Calculated properties

With EAM (force field), we obtain for orthorhombic intermetallic PdAu₄Al in #38 a shear modulus (Hill average) of 30.79 GPa, a Young's modulus (Hill average) of 86.41 GPa, a Poisson's ratio (Hill average) of 0.403, a longitudinal speed of sound in a polycrystal of 3.510 km/s, a transverse speed of sound in a polycrystal of 1.415 km/s and an elastic Debye temperature of 187.1 K.

With DFT (PBEsol), we obtain for the V_Ru⁰ defect (site 1 of 2) in tetragonal intermetallic Ti₄Ru₂NiAl₉ in #99 (32 atoms per supercell) a density of states within about 0.4 eV of the Fermi level of 0.693 states/eV per atom.